First-principles data

Q: What does DFT-LDA give for the (110) surface of Cu2HgGeSe2Te2 (space group Fmm2) (6.0 Å film)?
A: The ionization potential (IP) is 5.11 eV.

Q: What does HSE06 hybrid DFT give for the (112̄0) surface plane of CdIn₄Sb₄S (space group R3m) (thickness t = 9.1 Å)?
A: The ionization potential (IP) is 5.09 eV.

Q: What does DFT-LDA give for the (010) surface of Cs2PdTe2 (space group Immm) (12.3 Å film)?
A: The ionization potential (IP) is 3.70 eV.

Q: What does HSE06 hybrid DFT give for the (001) surface plane of Ca₃VN₃ (space group Cmcm) (thickness t = 5.0 Å)?
A: The ionization potential (IP) is 3.27 eV.

Task: estimate the HSE06 hybrid DFT result for the (010) surface plane of Ca₂ZnNAs (space group P2₁/m) (thickness t = 7.6 Å).
Answer: ionization potential (IP) 4.15 eV

Task: estimate the HSE06 hybrid DFT result for the (101̄0) surface plane of InNiF₆ (space group R3̄) (thickness t = 4.4 Å) (remark: doubtful: this k-mesh is coarse for a metal).
Answer: ionization potential (IP) 11.06 eV

Q: What does r2SCAN meta-GGA give for the (101) surface plane of scheelite CaWO₄ (thickness t = 14.2 Å)?
A: The ionization potential (IP) is 6.38 eV.

Task: estimate the HSE12s result for an isolated sheet of SnZnSSe (remark: doubtful).
Answer: ionization potential (IP) 6.19 eV

Task: estimate the DFT (PBEsol) result for the (111) surface plane of Rb₂ReCl₆ (space group Fm3̄m) (thickness t = 5.7 Å) (remark: not the ground state).
Answer: ionization potential (IP) 5.22 eV

Q: What does rVV10 give for an isolated sheet of Pd₂Se₃ (space group Cmcm) (2 ML)?
A: The ionization potential (IP) is 4.90 eV.

Task: estimate the HSEsol result for the (110) surface plane of Ga₂GeS (space group I4̄2d) (thickness t = 15.8 Å).
Answer: ionization potential (IP) 5.33 eV

Q: What does WC give for the (112̄0) surface plane of SrCu₂Se₂ (space group P3̄m1) (thickness t = 4.1 Å)?
A: The ionization potential (IP) is 3.81 eV.